First-principles data

Q: What does r2SCAN on HSE06 geometries give for a substitutional N impurity at the O site neighboring a substitutional Al impurity at the La site in hexagonal lanthanum oxide (charge +2, spin 1/2, on the O site with 4 La at a mean 2.39 Å, about C1 symmetry, nucleus: La with 7 O at 2.39 to 2.75 Å, 5.42 Å from the atom with the most spin) (remark: the isotropic part lacks core polarization)?
A: The isotropic ¹³⁹La hyperfine coupling a is 8.37 MHz and the axial ¹³⁹La hyperfine coupling b (A∥ = a + 2b) is 1.73 MHz.